First-principles data

| Compound | Symmetry | Case | Theory | Remark | Result |
|---|---|---|---|---|---|
| ScInZnSe3 | Cmcm, orthorhombic | -1% biaxial strain in the (010) plane | r2SCAN meta-GGA | - | lowest zone-centre optic mode frequency (negative when imaginary) 10.54 cm-1; mean electronic dielectric constant ε_∞ 8.927; isotropically averaged refractive index n(λ → ∞) 2.988 |
| Ba2In3Sn | Cm, monoclinic | - | HSE06 hybrid DFT | - | density of electronic states g(E) within roughly 0.2 eV on either side of the Fermi level 0.363 states/eV per atom |
| LaIBr2 | Cmc21 | +2% uniaxial strain along [100] | HSE06+D3(BJ) | - | average volume per atom 32.8 Å³ per atom |
| HfAgCu | I4mm | - | SevenNet-l3i5 (machine-learned potential) | - | lowest zone-centre optic mode frequency (negative when imaginary) 121.6 cm-1 |
| Zr2PtS6 | P-3m1, trigonal | +3% uniaxial strain along [1-100], other dimensions held | TASK | - | calculated bandgap energy 1.23 eV |
| SrPtWO6 | P312 | on the lattice of BaPtWO6 | GGA-PBEsol | - | static relative permittivity 17.3 |
| Zr3C2 | P-3m1, trigonal | -0.75% biaxial strain in the (11-20) plane | PET-MAD-S 1.6 (machine-learned potential) | - | average volume per atom 15.8 Å³ per atom |
| NaCd2AlS4 | I-42m, tetragonal | - | HSE06 hybrid DFT | - | calculated E_g^dir 3.136 eV; orientationally averaged effective hole mass (harmonic average) 0.826 m0 |
| NbS2 | R-3m, rhombohedral | at 0.5 GPa | DFT-LDA | - | average volume per atom 18.4 Å³ per atom |
| Zn2In3 | P-3m1, trigonal | - | MACE-MPA-0 (machine-learned potential) | doubtful: it relaxed to a cell whose proportions differ from the given one's by over 8%; without LO-TO splitting | highest phonon wavenumber at q = 0 (without LO–TO splitting) 124 cm-1 |
| Ag4InSn3Sb4 | Pm, monoclinic | - | GGA-PBEsol | - | ΔE_f 0.04 eV/atom |
| Ce2TeH4 | R-3m, rhombohedral | - | MACE-MPA-0 (machine-learned potential) | - | Voigt–Reuss–Hill shear modulus 44.94 GPa; VRH Young's modulus 107.3 GPa; elastic constant C11 131.4 GPa; elastic constant C12 30.59 GPa; elastic constant C13 21.23 GPa; elastic constant C33 119.1 GPa |
| ordered In0.4Al0.6P | I-4m2, tetragonal | - | GGA-PBEsol | - | orientationally averaged effective hole mass (harmonic average) 0.286 m0; Voigt–Reuss–Hill shear modulus 39.34 GPa; VRH Young's modulus 101.1 GPa; elastic constant C11 139.9 GPa; elastic constant C12 36.08 GPa |
| Sn3PbSe2Te2 | Fmm2, orthorhombic | - | rMS-RPBEl | - | ΔE_mix vs. Pmm2 Pb2SeTe and Pmm2 Sn2SeTe 5.137 meV per atom |
| half-Heusler HfPdSn | - | at 1.5 GPa | GLLB-SC | - | calculated bandgap energy 0.38 eV |
| Li2MgHgF6 | R3, rhombohedral | +2% uniaxial strain along [0001] | HSE06 hybrid DFT | - | calculated bandgap energy 5.01 eV |
| BaZnAgGe2 | I-4m2 | - | HSE06 hybrid DFT | doubtful: it includes the strain energy of another functional's geometry | ΔE_f -0.39 eV/atom |
| Hf3N4 | R-3m, rhombohedral | - | r2SCAN meta-GGA | doubtful | ΔE_f -1.80 eV/atom |
| In2Al2NP3 | Pmm2, orthorhombic | - | HSE06 hybrid DFT | - | average volume per atom 19.9 Å³ per atom |
| ordered GeTe0.5Se1.5 | P-3m1, trigonal | - | DFT-LDA | - | density of electronic states g(E) within roughly 0.4 eV on either side of the Fermi level 0.501 states/eV per atom; maximum zone-centre phonon frequency ω_max of the modelled cell 213.6 cm-1 |
| La2S2HF | P-6m2 | - | GGA-PBEsol | - | ΔE_f -2.40 eV/atom |
| Zr2AuGa | Cmmm, orthorhombic | - | GGA-PBEsol | - | ΔE_f -0.57 eV/atom |
| In4Bi2SbSe | I-42m, tetragonal | - | SevenNet-0 (machine-learned potential) | - | elastic constant C44 9.78 GPa; maximum zone-centre phonon frequency ω_max of the modelled cell 145.4 cm-1; ΔE_mix vs. I-42m In4Sb3Se and I-42m In4Bi3Se 4.720 meV per atom; Poisson's ratio (Voigt–Reuss–Hill average) 0.384; polycrystalline longitudinal sound velocity 2.707 km/s; transverse acoustic velocity v_T in polycrystalline form 1.173 km/s |
| A-type Y2O3 | - | +3.6% shear strain between [0001] and [11-20] | MACE-MPA-0+D3(BJ) (machine-learned potential) | - | strain energy 4.841 meV per atom; τ 3.171 GPa |